Computed values

| Crystal | Space group | Theory | mh* (harmonic average over directions) [m_e] |
|---|---|---|---|
| LiInS2 | R3m | optB88-vdW | 0.769 |